{"formula": "Co5Ag2Cu", "sg": "P3m1", "case": "(0001) biaxial strain, ε = -2.25%", "xc": "DFT-LDA", "density of states within about 0.2 eV of the Fermi energy [states/eV per atom]": 0.868, "DOS spin polarization near EF [%]": -58.85, "largest local magnetic moment (spin contribution) [μB]": 1.608}
{"formula": "InGa5P6", "sg": "Cm", "xc": "DFT (PBE)", "volume [Å³ per atom]": 21.7}
{"formula": "GaAlP2", "sg": "R3m", "case": "+1.2% shear strain between [0001] and [1-100]", "xc": "DFT (PBEsol)", "nearest-neighbor distance averaged over all atoms [Å]": 2.294, "shortest Al–neighbor distance in the first coordination shell [Å]": 2.375, "d_max from Al to its first coordination shell [Å]": 2.507}
{"formula": "ReSeS", "case": "sheet", "xc": "MACE-MPA-0 (machine-learned potential)", "formation energy from the elements [eV per atom]": -0.31}
{"formula": "Eu6Ag8Cu15", "sg": "Fm-3m", "xc": "PBE+U", "magnetic moment per atom [μ_B/atom]": 1.54}
{"formula": "Li16Ta2N8O", "sg": "R-3", "xc": "HSE06@PBE", "computed bandgap [eV]": 4.51}
{"formula": "w-BN", "case": "(11-20) biaxial strain, ε = +0.8%", "lab value": "unstrained BN (h-BN, P63/mmc): band gap = 5.9 eV (approximate)", "xc": "vdW-DF-cx", "computed bandgap [eV]": 5.16}
{"formula": "Pb3SnTi2O9", "sg": "Cmmm", "xc": "DFT (PBEsol)", "remark": "doubtful", "harmonic mean of the directional hole effective masses [m_e]": 0.488}